crystal  system  method  remark  log10 uptake rate on Mo(110) minus log10 uptake rate on SiO2 at 250 °C  log10 uptake rate on Mo(110) minus log10 uptake rate on SiO2 at 400 °C
bare Mo(110) vs. a-SiO2 (4.1 OH/nm²)  initial uptake of WF6 with no inhibitor, precursor at 10 Pa  transition-state theory on rev-vdW-DF2//r2SCAN+rVV10 (no better than guessing on published processes)  this method missed its lab check on sticking probabilities; first steps on ideal surfaces, not a film's selectivity; one patch of a glass that a learned potential made; the slab has a lower form; this approach missed its lab check on selectivity; uptake on Mo(110) may be too high  7.2  6.7